Computed values

r2SCAN predicts that the Ti2WRu (1 1 0) surface in P4/mmm (film thickness 10.9 Å) has a mean distance to the nearest neighbour of 2.634 Å, a distance between the film's outermost nuclei of 8.693 Å and a shortest distance between two atoms of 2.589 Å. PBEsol+D3(BJ) predicts that the CrB-type YGe (1 0 0) surface (film thickness 6.4 Å) has a density of states within about 0.2 eV of the Fermi level of 1.057 states/eV per atom. HSEsol predicts that the (11-20) surface of Sc2SbTe in R3m (8.1 Å film) has a density of states within about 0.2 eV of the Fermi level of 0.361 states/eV per atom. ωB97X gives a Sb-on-Se substitution (SbSe) in Cd3S2Se in Fdd2 (1/4 substitution) a calculated widest gap near the Fermi level of 1.089 eV and a calculated gap between filled and empty levels of 0.000 eV. PBEsol+SOC predicts that PuS in Fm-3m has a net magnetic moment of 2.4 μB per atom. r2SCAN predicts that a Fe-on-Co substitution (FeCo) (site 1 of 2) in Co3NiSi8 in P4/mmm (1/12 substitution) has a substitution energy of 0.9 eV. HISS gives the BaCaPb (1 0 1) surface in P4/nmm (film thickness 13.3 Å) (remark: doubtful: the gap is so narrow that the bands may be crossed or inverted) a calculated band gap of 0.0 eV. r2SCAN+rVV10 predicts that the MgPb2S2Se (11-20) surface in P-3m1 (film thickness 8.1 Å) has a surface energy of 0.4 J/m². PET-OMat-S (machine-learned potential) predicts that a Bi-on-Te substitution (BiTe) in AgCd2AlTe4 in I-42m (1/16 substitution) has a substitution energy of 1.6 eV. PET-OMat-S (machine-learned potential) predicts that Ba2MgAu in R3m has a formation energy of -0.4 eV per atom. HSE06 predicts that the KAgInCl6 (1 0 0) surface in C2 (film thickness 3.5 Å) (remark: doubtful: it includes the strain energy of another functional's geometry) has a surface energy of 0.1 J/m². rVV10 predicts that Ti2NbTe6 in C2/m has a formation energy of -0.5 eV per atom. HSE06 gives a Mg-on-Al substitution (MgAl) (site 2 of 3) in InAl6N7 in Imm2 (16.7% Mg substitution) (remark: doubtful) a net spin moment of the cell of 0.500 μB and a largest spin moment on one atom of 0.210 μB. HSE06 predicts that Cr2Cu2SbS6 in C2/m has a formation energy of -0.6 eV per atom. HSE06 gives neutral antisite Br on the Mn sublattice (BrMn) in RbMnCl2Br in I4/mcm (supercell of 40 atoms) (remark: doubtful) a calculated gap between filled and empty levels of 0.388 eV. r2SCAN+rVV10 predicts that the Ga2AlBAs4 (0 1 0) surface in Cm (film thickness 9.6 Å) has an electron affinity of 4.4 eV.